In2FeO4 (space group I41/amd), Cu incorporated on the Fe sublattice (Cu_Fe), site fraction 1/4 by GGA-PBEsol → electronic density of states near the Fermi level (within about 0.4 eV) 0.428 states/eV per atom, electron spin polarization in an energy window around E_F -81.27 %, net spin magnetization integrated over the cell 13.19 μ_B, largest atomic spin magnetic moment 3.542 μ_B
Ni5GeS2 (space group I4/mmm) by r2SCAN+rVV10 → electronic density of states near the Fermi level (within about 0.4 eV) 0.574 states/eV per atom
Zn2Pd5Mg(100) surface (space group I4/mmm), 4.1 Å thick film by r²SCAN → work function Φ 4.47 eV
CrRu3 (space group P63/mmc), (0001) surface, 4.2 Å film by LDA+SOC → electronic density of states near the Fermi level (within about 0.2 eV) 1.155 states/eV per atom
NbHf2TiO8 (space group Cmmm), neutral Li interstitial (Li_i), calculated in a cell of 24 atoms by TASK → net spin magnetization integrated over the cell 3 μ_B, largest atomic spin magnetic moment 0.893 μ_B
ZnAl (space group P4/nmm), (100) surface, 4.2 Å film by HISS → electronic density of states near the Fermi level (within about 0.2 eV) 0.384 states/eV per atom
SnGe4SSe4 (space group R3m) by GW (G0W0 from r2SCAN) → theoretical band-gap energy 0.39 eV
Al3CoRh2(101) surface (space group P4/mmm), 11.1 Å thick film by GGA-PBEsol → mean nearest-neighbour distance 2.456 Å, film thickness t from the outermost nuclear positions 9.924 Å, shortest interatomic distance d_min 2.331 Å
Sr3TiRuO7 (space group I4mm), neutral O vacancy (next to 2 Ru), 48-atom cell by r²SCAN (remark: doubtful: the cells may differ in a second way, such as a distortion that only some of them made, so their differences needn't come from the stated change) → largest displacement of a host atom 0.284 Å
1:2 ordered perovskite barium calcium tantalate, Nb incorporated on the Ta sublattice (Nb_Ta), site fraction 1/6 by r²SCAN → theoretical widest gap in the density of states around E_F 3.702 eV, theoretical energy separation between the highest filled and lowest empty states 3.702 eV
RbVOBr4 (space group C2), neutral O interstitial, 28-atom cell by r2SCAN+D3(BJ) → largest displacement of a host atom 1.059 Å
CoMn2Ge (space group F-43m), Rh incorporated on the Ge sublattice (Rh_Ge), site fraction 1/8 by GGA-PBEsol (remark: doubtful) → substitution energy E_sub 1.37 eV
MgAcReO6 (space group P312), (11-20) surface, 10.5 Å film by TASK → E_vac − E_VBM 6.33 eV
Sc3O (space group P6322), neutral N interstitial (N_i), 24-atom cell, O-rich growth conditions by r²SCAN → formation energy -3.61 eV
SnNbTe3Se (space group Pm) by r2SCAN+rVV10 → average volume per atom 29.9 Å³/atom
Ga6NAs4Sb (space group Cm), neutral H interstitial (H_i), calculated in a cell of 36 atoms by r2SCAN+D3(BJ) → electronic density of states near the Fermi level (within about 0.4 eV) 0.082 states/eV per atom